Computed values

r2SCAN-D4//ωB97X-D3(BJ) run on the gas-phase dissociation B(vinyl)2 → B(vinyl) + C2H3 (remark: not checked against measurements) finished: D_0 = 4.49 eV
LAK on r2SCAN geometries run on Ce-doped β-Ga2O3 (C2/m, 2.5% of Ga sites substituted, 9.5×10²⁰ cm⁻³), ordered neutral dopants, site CN = 6 (O neighbors), undoped-host lattice (r2SCAN), w/o SOC (remark: the same calculation in HSE06 missed its lab check; dopant states pin the Fermi level, so the carrier count is an estimate) finished: rigid-band optical effective mass of the undoped host along the a axis at the same electron density = 0.344 m0, Drude optical mass parallel to b for the undoped host bands rigidly filled with the same number of conduction electrons = 0.341 m0, optical mass m*_opt normal to the ab plane (undoped host, rigid bands, same electron concentration) = 0.332 m0
r2SCAN+rVV10 run on benzotriazole adsorbed on bare anatase TiO2(101), coverage 0.86 per nm², intact finished: E_slab+ads − E_slab − E_ads,free = -1.40 eV
GGA-PBEsol run on layered hexagonal polymorph of Al0.75Sc0.25N (kept unbuckled) with zinc on 18.8% of the metal sites and 6.25% of the nitrogen sites vacant for charge balance, relaxed lattice parameters and positions (zero stress), one Al27Sc12Zn9N45 SQS, no configurational averaging (remark: not checked against measurements) finished: lattice constant a = 3.442 angstrom, c lattice parameter = 4.274 angstrom
transition-state theory on rev-vdW-DF2//r2SCAN+rVV10 run on bare Mo(110), reaction Mo(NMe2)4 → C8H23MoN4* + H* (by C-H scission; Mo(NMe2)4 = tetrakis(dimethylamido)molybdenum) at a full inhibitor layer of bis(dimethylamino)dimethylsilane (bound by SiMe2(NMe2)2 → SiC6H17N2* + ½ H2; 2.0 per nm²), 1.54 nm² cell, gas at 10 Pa (remark: not checked against measurements; a product has no bond to the surface, and might desorb; assumes that the H is carried off; its electronic state is in doubt; the inhibitors move aside, over an unknown barrier; with estimated vibrations) finished: lg(r_net / s⁻¹) per site, competing pathways excluded, T = 150 °C = -19.2, lg(r_net / s⁻¹) per site, competing pathways excluded, T = 250 °C = -16.6, lg(r_net / s⁻¹) per site, competing pathways excluded, T = 350 °C = -14.8
r2SCAN with semicore states run on amorphous oxide with a metal composition of In:Ga:Zn = 10:1:1, O atom (bonded to 3 In and 1 Zn at 1.89 to 2.23 Å), quenched, defect-free, sample ID 2 (remark: such values missed their lab check; a learned potential made the glass) finished: ¹⁷O quadrupole coupling constant (C_Q) = 1.05 MHz
LAK on r2SCAN geometries run on amorphous InGaZnO4 (cooled at 270 K/ps), Zn atom (bonded to 4 O; 2.36 Å from the defect) at interstitial H (charge +1; as a hydroxyl; nearest metals Zn at 2.4 Å, Zn at 2.5 Å, Zn at 2.6 Å, Ga at 2.6 Å and In at 2.6 Å) (remark: such values missed their lab check; a learned potential made the glass) finished: ⁶⁷Zn quadrupole coupling C_Q (eQV_zz/h) = -27.7 MHz
ωB97M-V//ωB97X-D3(BJ) run on gaseous RuH(PF3)3, name: hydridotris(trifluorophosphine)ruthenium finished: Ru 4d contribution to the orbital from which the electron is removed in vertical ionisation = 51 %, P 3p contribution to the orbital from which the electron is removed in vertical ionisation = 18 %, P 3s contribution to the orbital from which the electron is removed in vertical ionisation = 16 %, F 2p contribution to the orbital from which the electron is removed in vertical ionisation = 8 %, proportion of the orbital vacated on vertical ionisation lying outside the occupied shells of the free atoms = 7 %, RMS radius of the orbital vacated by vertical ionization = 1.8 angstrom